DFT results

When sulfur on the carbon site neighboring arsenic on the silicon site in 4H-carborundum (P6_3mc, #186) is calculated with r2SCAN meta-GGA, the (+2/+3) level relative to the valence band maximum is 0.92 eV and the (+1/+2) level relative to the valence band maximum is 1.07 eV. We ran DD-RSH-CAM on gallium at a substitutional site in diamond (carbon) and found that its (0/+1) level relative to the valence band maximum is 0.31 eV, its (0/+1) level's depth below the conduction band minimum is 5.26 eV, its (-1/0) level relative to the valence band maximum is 1.26 eV and its (-1/0) level's depth below the conduction band minimum is 4.31 eV. When Si on B's site in CaB5O8(OH)·H2O (P21/c) (site 4e at 0.32 0.05 0.65) is calculated with DD-RSH-CAM, the (-1/+1) level relative to the valence band maximum is 6.89 eV and the (-1/+1) level's depth below the conduction band minimum is 3.25 eV. We ran r2SCAN with HSE06 band edges on the zinc vacancy in kesterite-type CZGS (remark: further charges may be stable) and found that its (-2/-1) level relative to the valence band maximum is 0.39 eV and its (-2/-1) level's depth below the conduction band minimum is 1.51 eV. We ran HSE06 hybrid DFT on chlorine on the sulfur site in trigonal Ca3SeS2 (P-3m1, #164) and found that its (0/+1) level relative to the valence band maximum is 3.06 eV and its (0/+1) level's depth below the conduction band minimum is 0.05 eV. When interstitial Ga in Ga2GeO5 (Cmcm) is calculated with r2SCAN with HSE06 band edges (remark: further charges may be stable), the (+1/+3) level relative to the valence band maximum is 4.02 eV and the (+1/+3) level's depth below the conduction band minimum is 0.52 eV. We ran HSE06 hybrid DFT on an interstitial copper atom in B1 lithium hydride and found that its (0/+1) level relative to the valence band maximum is 3.95 eV and its (0/+1) level's depth below the conduction band minimum is 0.02 eV. When P on S's site in La3ONS2 (C2/m) (site 4i at 0.37 0 0.52) is calculated with HSE06 hybrid DFT, the (+2/+3) level relative to the valence band maximum is 0.06 eV, the (+2/+3) level's depth below the conduction band minimum is 2.87 eV, the (+1/+2) level relative to the valence band maximum is 0.47 eV, the (+1/+2) level's depth below the conduction band minimum is 2.46 eV, the (-1/+1) level relative to the valence band maximum is 1.29 eV and the (-1/+1) level's depth below the conduction band minimum is 1.64 eV.